FeCo5Pt6 (Cmmm)
functional: GGA-PBE
largest Pt–ligand distance in the first coordination shell: 2.711 angstrom

barium lanthanum niobium oxide Ba2LaNbO6 (C2/m)
functional: GGA-PBEsol
shortest bond length from La to its first coordination sphere: 2.368 angstrom
largest La–ligand distance in the first coordination shell: 2.374 angstrom

Hf3Ti3NiAl2 intermetallic (Amm2)
functional: GGA-PBE
E_f: -0.29 eV atom⁻¹

gallium aluminum antimonide GaAlSb2 (Cm), +3.38% [100]/[010] shear strain
functional: r²SCAN
mean nearest-neighbor separation: 2.799 angstrom
shortest bond length from Sb to its first coordination sphere: 2.784 angstrom
largest Sb–ligand distance in the first coordination shell: 3.486 angstrom

NiAgAsCl (R3m)
functional: GGA-PBEsol
V/N: 17.3 Å³ per atom

Zr2Pd5Zn5 intermetallic (Cm), +1.6% biaxial strain parallel to (001), zero out-of-plane strain
functional: GGA-PBE
mean nearest-neighbor separation: 2.635 angstrom
shortest bond length from Pd to its first coordination sphere: 2.493 angstrom
largest Pd–ligand distance in the first coordination shell: 3.228 angstrom

tin hafnium oxide SnHfO4 (P-42_1m)
functional: GGA-PBEsol
V/N: 12.3 Å³ per atom

magnesium cadmium sulfide MgCdS2 (R-3m), uniaxial [11-20] strain of -1.6%
functional: GGA-PBE
remark: doubtful
conduction-band effective mass: 0.29 m_e